Calculated properties

[r2SCAN] La4O8Pt (Cmmm, orthorhombic): CBM effective mass = 0.60 m_0